First-principles data

formula, system, theory, remark, shortest bond length Ir-Ir [Å], longest bond length Ir-Ir [Å], bond length Ir-Cl (to the adsorbate) [Å], bond length Ir-Ta (to the adsorbate) [Å]
bare Ir(111) slab, "surface Ir atom (bonded to 9 Ir, and to Cl and Ta of the adsorbate; 0.1 Å above the adsorbate-free surface's top heavy atom; one of 2 alike) beside the adsorbed product of the step TaCl5 → TaCl4* + Cl*, adsorbed at a surface density of 0.98 × 10¹⁴ per cm²", r2SCAN+rVV10, the product may have lower forms, 2.68, 2.84, 2.47, 2.86